Calculated properties

LiHSe [Cc] by DFT-HSE06 → shortest H–neighbor distance in the first coordination shell 1.467 Å, largest H–ligand distance in the first coordination shell 1.467 Å